PBEsol gives Ag3K2CsSb2 (#166) (using the RbK2Ag3Sb2 cell parameters) a calculated minimum direct band gap of 0.901 eV.

HSE06 predicts that scandium bromide (#221) has a calculated minimum direct band gap of 3.605 eV. Experimentally, ScBr3 (R-3) has an optical gap of 3.5 eV (p to d band edge, approximate, optical absorption).

r2SCAN predicts that Hf2NbV5S12 (P1) has a calculated minimum direct band gap of 0.755 eV.

HSE12 gives Al2ScN3 (#156) (at 4 GPa) a calculated minimum direct band gap of 4.641 eV.

r2SCANh gives Al6GaP4As3 (#160) (biaxially strained by +1% in the (11-20) plane) a calculated minimum direct band gap of 2.476 eV.

PBE0 predicts that HfSn2GeO8 (C2/m) has a calculated minimum direct band gap of 4.524 eV.

HSE06 predicts that Al4PAs3 (#160) (biaxially strained by +1% in the (0001) plane) has a calculated minimum direct band gap of 2.736 eV.

PBE0 predicts that Zr2HfS2Se4 (#156) (biaxially strained by +1.5% in the (0001) plane) has a calculated minimum direct band gap of 2.400 eV.

r2SCAN+D3(BJ) gives vanadium pentafluoride (#85) (at 6 GPa) (remark: doubtful: two programs disagree under rVV10) a calculated minimum direct band gap of 3.768 eV.

DD-r2SCANH gives ZnSiN2 (R3m) (+4.5% shear strain between [1-100] and [0001]) a calculated minimum direct band gap of 2.365 eV.

PBEsol gives In5AuS4Se4 (#111) (using the AgIn5S4Se4 cell parameters) (remark: doubtful: the gap is so narrow that the bands may be crossed or inverted) a calculated minimum direct band gap of 0.175 eV.

HSE06 gives BiZn4CsAs2 (#123) (at 2 GPa) (remark: doubtful) a calculated minimum direct band gap of 0.243 eV.

GW (G0W0 from HSE06) predicts that Ge3P4 (#215) has a calculated minimum direct band gap of 1.026 eV.

r2SCAN gives GaCuMg2Te4 (#121) a calculated minimum direct band gap of 1.310 eV.

LDA (VWN) gives AlGa4YN6 (#156) a calculated minimum direct band gap of 1.924 eV.

r2SCAN+SOC gives CsCaLaCl6 (P312) a calculated minimum direct band gap of 5.246 eV.